## monoclinic PbSn2GeTe4 in Cm, (021) face
r²SCAN+rVV10 results
γ_surf: 0.3 J/m^2

## orthorhombic V2Ir2Ge7Si2 in Imm2, (071) face
r2SCAN results
remark: may be polar
γ_surf: 1.5 J/m^2

## tetragonal barium strontium gold antimonide (BaSrAuSb) in P4/nmm, (100) face
r2SCAN results
γ_surf: 0.5 J/m^2

## NdPdSb2 in P4/nmm, (112) surface
r2SCAN results
γ_surf: 0.8 J/m^2

## orthorhombic tantalum tungsten molybdenum boride (Ta5W2Mo2B2) in Cmmm, (151) face
r2SCAN results
γ_surf: 3.4 J/m^2

## orthorhombic Pt-Hg-Zn compound Pt4HgZn3 in Pmmm, (100) face, alternative termination
r2SCAN results
γ_surf: 1.2 J/m^2

## orthorhombic Rh4Si3As in Cmc21, (100) face
r2SCAN results
γ_surf: 1.6 J/m^2

## cubic cadmium selenide in F-43m, (331) face
r2SCAN results
remark: may be polar
γ_surf: 0.5 J/m^2